{"formula": "PbSn(BO3)2", "sg": "R-3c", "xc": "r2SCAN", "formation energy [eV/atom]": -2.1}
{"formula": "B₂LaN₃", "sg": "Cm", "xc": "r2SCAN", "formation energy [eV/atom]": -1.5}
{"formula": "CaKNaO₄Si", "sg": "I4̄", "xc": "r2SCAN", "formation energy [eV/atom]": -2.7}
{"formula": "NaTe₂Y", "sg": "Fd3̄m", "xc": "PBE", "formation energy [eV/atom]": -1.3}
{"formula": "AlMn₂NaTe₄", "sg": "I4̄2m", "xc": "r²SCAN+rVV10", "formation energy [eV/atom]": -0.7}
{"formula": "BeLi₂O₂", "sg": "C2/c", "xc": "r2SCAN", "formation energy [eV/atom]": -2.4}
{"formula": "EuSe₂Sr", "sg": "P6₃mc", "xc": "r2SCAN", "formation energy [eV/atom]": -2.3}
{"formula": "Au₈Pd₂Zn₅Zr₅", "sg": "I4/mmm", "xc": "PBE", "formation energy [eV/atom]": -0.5}